Computed values

Co$_2$SbAsS$_2$ (space group P2$_1$), +2% uniaxial strain along [001]
functional: PET-OMat-S+D3(BJ) (machine-learned potential)
lowest zone-center optical phonon frequency (negative if imaginary): 118.2 cm⁻¹

rhombohedral KNbO$_3$, +2% biaxial strain in the (0001) plane, other dimensions held
functional: r2SCAN
lowest zone-center optical phonon frequency (negative if imaginary): 165.6 cm⁻¹
direction-averaged optical dielectric constant: 4.622
n$_{avg}$ (long-wavelength limit, mean over directions): 2.150
n$_e$ − n$_o$: -0.143
experiment: unstrained KNbO3 (Amm2): electronic permittivity 4.69, refractive index 2.2 (single crystal, at 633 nm); unstrained KNbO3 (orthorhombic, Amm2): size of the birefringence 0.1323 (single crystal, at 1064 nm)

PtNiGeSi (space group Pmn21)
functional: PBEsol
lowest zone-center optical phonon frequency (negative if imaginary): 74.43 cm⁻¹
λ$_{ep}$: 0.297
300 K electron mean free path: 8.839 nm

MnPtNi2 (space group P4/mmm)
functional: PBEsol
lowest zone-center optical phonon frequency (negative if imaginary): 161.8 cm⁻¹

Sr$_4$ZnIn (space group P4/mmm), -1.2% uniaxial strain along [001]
functional: PBEsol
lowest zone-center optical phonon frequency (negative if imaginary): 36.47 cm⁻¹

Sr3SeTe2 (space group P-3m1)
functional: MACE-MPA-0 (machine-learned potential)
lowest zone-center optical phonon frequency (negative if imaginary): 61.79 cm⁻¹

tetradymite (Bi2Te2S) (space group R-3m), +2.25% shear strain between [1-100] and [0001]
functional: rVV10
lowest zone-center optical phonon frequency (negative if imaginary): 34.11 cm⁻¹

MgHg$_2$Se$_2$Te (space group Imm2)
functional: r2SCAN
lowest zone-center optical phonon frequency (negative if imaginary): 20.98 cm⁻¹

Pb$_2$Cd$_2$S$_3$Te (space group Cm), -0.8% uniaxial strain along [010]
functional: PET-MAD-S 1.6 (machine-learned potential)
lowest zone-center optical phonon frequency (negative if imaginary): 37.33 cm⁻¹

Au$_2$In$_2$Sb (space group P$\bar{3}$m1), -4.5% uniaxial strain along [11-20], other dimensions held
functional: r2SCAN
lowest zone-center optical phonon frequency (negative if imaginary): 53.20 cm⁻¹

Ti2NbAu (space group P4/mmm)
functional: r2SCAN
lowest zone-center optical phonon frequency (negative if imaginary): 111.8 cm⁻¹

MoCrN (space group P4/nmm)
functional: PBEsol
lowest zone-center optical phonon frequency (negative if imaginary): 112.7 cm⁻¹

CdZn$_3$O$_4$ (space group R3m), -1.6% biaxial strain in the (11-20) plane
functional: SevenNet-l3i5 (machine-learned potential)
lowest zone-center optical phonon frequency (negative if imaginary): 42.63 cm⁻¹

VO$_2$ (space group Fm$\bar{3}$m)
functional: LDA+U
lowest zone-center optical phonon frequency (negative if imaginary): 274.7 cm⁻¹

Cs$_4$TlI$_4$Cl (space group I4), -1.6% uniaxial strain along [100]
functional: PBEsol
lowest zone-center optical phonon frequency (negative if imaginary): 22.03 cm⁻¹

cesium zinc bismuth arsenide (CsZn4BiAs2) (space group P4/mmm, #123)
functional: HISS+SOC
lowest zone-center optical phonon frequency (negative if imaginary): -26.11 cm⁻¹